DFT results

* interstitial O at the coincidence interface of B20 CoSi(001) with Ti(0001), one solute atom per 1.15 nm², matched at 6:15 surface cells, rotated by 0°, Ti strained by 3.4% and -0.5%: DFT-r2SCAN (remark: not checked against measurements; an idealized interface, with no sites tried inside the Ti; the partner has distorted; may not be fully relaxed; the host has moments that may be an artifact; the interface was relaxed in a higher electronic state; the conductor would break within itself first) fracture-surface segregation energy of an interstitial solute relative to bulk CoSi, solute on the CoSi side (negative if bound) -4.05 eV